rev-vdW-DF2 with HSE06 band edges gives the Ag$_\text{Si}$ defect in GeSi$_3$ (P$\bar{4}$m2) (an ordered alloy, on the 2g site with 2 Si + 2 Ge neighbours at a mean 2.38 Å, with the pure elements as reservoirs) (remark: not checked against measurements) a formation energy with the Fermi level at midgap of 2.35 eV and a ground-state defect charge for E$_F$ − E$_V$ = E$_g$/2 of 0.00 e.

r2SCAN+rVV10 with HSE06 band edges gives the Au$_\text{Sn}$ defect in romarchite (tin monoxide) (with the pure elements as reservoirs) (remark: an unsure finite-size correction; not converged with the cell's size; not checked against measurements) a formation energy with the Fermi level at midgap of 2.61 eV and a ground-state defect charge for E$_F$ − E$_V$ = E$_g$/2 of -1 e.

HSE06 hybrid DFT gives the Cd$_\text{Hf}$ defect in HfO$_2$ (hafnia) (Pca2$_1$) (with the pure elements as reservoirs) (remark: a hybrid suits this metal reservoir poorly; not checked against measurements) a formation energy with the Fermi level at midgap of 7.65 eV, a ground-state defect charge for E$_F$ − E$_V$ = E$_g$/2 of -2 e, a formation energy in the 0 charge state with the Fermi level at the valence band maximum of 11.38 eV and a formation energy in the -2 charge state with the Fermi level at the valence band maximum of 13.73 eV.

HSE06 hybrid DFT predicts that the Y$_\text{Mo}$ defect in 2H-molybdenum disulphide (with the pure elements as reservoirs) (remark: a hybrid suits this metal reservoir poorly; not checked against measurements) has a formation energy with the Fermi level at midgap of 0.41 eV, a ground-state defect charge for E$_F$ − E$_V$ = E$_g$/2 of -1 e, a formation energy in the -1 charge state with the Fermi level at the valence band maximum of 1.14 eV and a formation energy in the -2 charge state with the Fermi level at the valence band maximum of 2.02 eV.

rev-vdW-DF2 with HSE06 band edges predicts that Be on Ga's site in GaAl7N8 (Cm) (an ordered alloy, with the pure elements as reservoirs) (remark: not checked against measurements) has a formation energy with the Fermi level at midgap of -0.43 eV and a ground-state defect charge for E$_F$ − E$_V$ = E$_g$/2 of -1 e.

HSE06 hybrid DFT gives the F$_\text{Se}$ defect in zinc-blende ZnSe (with the pure elements as reservoirs) (remark: not checked against measurements) a formation energy with the Fermi level at midgap of -1.15 eV, a ground-state defect charge for E$_F$ − E$_V$ = E$_g$/2 of 1 e, a formation energy in the +1 charge state with the Fermi level at the valence band maximum of -2.36 eV and a formation energy in the -1 charge state with the Fermi level at the valence band maximum of 1.81 eV.

HSE06 hybrid DFT predicts that the Cl$_\text{S}$ defect in zinc-blende cadmium sulphide (with the pure elements as reservoirs) (remark: not checked against measurements) has a formation energy with the Fermi level at midgap of -0.78 eV, a ground-state defect charge for E$_F$ − E$_V$ = E$_g$/2 of 1 e and a formation energy in the +1 charge state with the Fermi level at the valence band maximum of -1.83 eV.

r2SCAN with HSE06 band edges gives the Re$_\text{Zr}$ defect in monoclinic zirconium dioxide (with the pure elements as reservoirs) (remark: not checked against measurements) a formation energy with the Fermi level at midgap of 7.27 eV and a ground-state defect charge for E$_F$ − E$_V$ = E$_g$/2 of 1 e.

r2SCAN with HSE06 band edges gives interstitial Al in HfZrO4 (P-1) (an ordered alloy, with the pure elements as reservoirs) (remark: a lower state may be missing; not checked against measurements) a formation energy with the Fermi level at midgap of -1.14 eV and a ground-state defect charge for E$_F$ − E$_V$ = E$_g$/2 of 3 e.

r2SCAN with HSE06 band edges gives the B$_\text{i}$ defect in rutile (titanium dioxide) (with the pure elements as reservoirs) (remark: a lower state may be missing; not checked against measurements) a formation energy with the Fermi level at midgap of -4.62 eV and a ground-state defect charge for E$_F$ − E$_V$ = E$_g$/2 of 3 e.

HSE06 hybrid DFT gives Zr on Ga's site in wurtzite GaN (P63mc) (with the pure elements as reservoirs) (remark: a hybrid suits this metal reservoir poorly; not checked against measurements) a formation energy with the Fermi level at midgap of -1.86 eV, a ground-state defect charge for E$_F$ − E$_V$ = E$_g$/2 of 1 e and a formation energy in the +1 charge state with the Fermi level at the valence band maximum of -3.46 eV.

r2SCAN+rVV10 with HSE06 band edges gives the Li$_\text{Ge}$ defect in α-germanium telluride (with the pure elements as reservoirs) (remark: not checked against measurements) a formation energy with the Fermi level at midgap of -1.99 eV and a ground-state defect charge for E$_F$ − E$_V$ = E$_g$/2 of -1 e.